DFT results

Calculations on Al₂Ti intermetallic (Cmmm) (0.2 at.% off stoichiometry on the Al-rich side, lattice constants a < b) with RPBE + transition-state theory with r2SCAN vibrations (remark: the same calculation in r2SCAN missed its lab check on diffusion in compounds; a lower path may exist) yield a Arrhenius activation energy at 300 °C of the net-transport (not tracer) diffusivity of Ti (along b) of 2.74 eV, a log10 of the net-transport (not tracer) diffusivity of Ti in cm²/s at 100 °C (along b) of -39.3, a log10 of the net-transport (not tracer) diffusivity of Ti in cm²/s at 300 °C (along b) of -26.4 and a log10 of the net-transport (not tracer) diffusivity of Ti in cm²/s at 400 °C (along b) of -22.9.